- Nb₄W₃C₃N₄ (space group P3m1, trigonal), point defect Zr_W (site 3 of 3), 8.33% Zr: DFT-HSE06 near-Fermi-level density of states (DOS, window half-width ≈ 0.4 eV) 0.154 states/eV per atom
- Sn₃GeO₈ (space group Immm, orthorhombic), point defect Liᵢ⁰, 24-atom cell, from the pure elements: DFT-HSE06 (remark: doubtful: it includes the strain energy of another functional's geometry) ΔEf -0.22 eV
- Sc₄SiSe₃ (space group I4/mmm, tetragonal): DFT-PBEsol (remark: without LO-TO splitting) highest Γ-point phonon frequency 360 cm⁻¹
- SrMn₂F₆ (space group C2/m, monoclinic): DFT-PBEsol (remark: not the ground state) Hill-averaged shear modulus GH 17.47 GPa, Young's modulus (Voigt–Reuss–Hill average) 47.07 GPa, largest single-site spin moment (m_max) 4.273 μB, Voigt-Reuss-Hill Poisson ratio ν_VRH 0.347, aggregate compressional wave velocity VP 4.494 km s⁻¹, speed of sound (shear waves, polycrystal) 2.175 km s⁻¹